First-principles data

* Ge2BiGaTe5 (space group R3m), neutral Ge-on-Bi antisite, 36-atom cell: vdW-DF-cx (remark: doubtful) density of states within about 0.4 eV of the Fermi level 0.342 states/eV per atom
* Y<sub>2</sub>TaPt<sub>4</sub>Ge<sub>3</sub> (space group C222, #21), iron on the platinum site (site 3 of 3), 1 in 12: DFT (r2SCAN) substitution energy 1.9 eV
* hexagonal La2O3 (space group P-3m1), Se substituting for O (4-fold site), 1 in 27: r²SCAN+D3(BJ)-ATM substitution energy 4.9 eV
* Pt<sub>8</sub>ZnIn<sub>5</sub>Ga<sub>2</sub> (space group Amm2, #38): DFT-PBEsol formation energy -0.4 eV per atom
* Cu3Au-type MnNi<sub>3</sub>, magnesium on the manganese site, 25% Mg: DFT (LDA) density of states within about 0.4 eV of the Fermi level 1.259 states/eV per atom, spin polarisation near the Fermi level 27.42 %, net spin moment of the cell 11.24 μB, largest spin moment on one atom 2.521 μB
* Ga3AlPSb3 (space group P3m1): hybrid DFT (HSE06) calculated smallest direct gap 0.463 eV
* MgHfAs<sub>2</sub>(11-20) surface (space group R3m, #160), 9.5 Å film: optB88-vdW density of states within about 0.2 eV of the Fermi level 0.207 states/eV per atom
* Zr<sub>6</sub>ZnSb<sub>2</sub>(10-10) surface (space group P-62m, #189), 13.2 Å film: DFT (LDA) work function 4.0 eV
* LaYNb<sub>2</sub>O<sub>8</sub> (space group I-4, #82): hybrid DFT (HSE06) (remark: doubtful) mean electron effective mass 3.02 electron masses
* ScGaAlN<sub>3</sub> (space group Cmc2<sub>1</sub>, #36), neutral scandium vacancy, 24-atom cell: hybrid DFT (HSE06) calculated widest gap near the Fermi level 2.001 eV, calculated gap between filled and empty levels 0.305 eV, net spin moment of the cell 3 μB, largest spin moment on one atom 0.832 μB
* ordered Ga<sub>0.5</sub>Al<sub>0.5</sub>Sb (space group C222, #21), neutral hydrogen in an interstitial position, 24-atom cell, from the pure elements: DFT-PBEsol formation energy 1.4 eV
* RhPtGa4 (space group P4/mmm), Al substituting for Ga, 1 in 16: DFT-PBEsol lattice constant a 4.135 Å, lattice constant c 5.927 Å, mean distance from the doped site to its 10 nearest neighbours 2.770 Å, change in volume per atom -0.066 %
* La<sub>2</sub>CoCuO<sub>6</sub>(11-20) surface (space group R-3, #148), 5.5 Å film: DFT (r2SCAN) surface energy 0.9 J/m²
* BaCuSF(100) surface (space group P4/nmm, #129), 12.1 Å film: DFT (r2SCAN) ionization potential 3.4 eV
* BaBi<sub>2</sub>O<sub>6</sub>(10-11) surface (space group P-31m, #162), 11.1 Å film: DFT-PBEsol surface energy 0.7 J/m²
* MgSe (space group Cm, #8): DFT (r2SCAN) calculated band gap 3.4 eV [experimental value: MgSe (zinc blende, F-43m): band gap 4.05 eV (300 K)]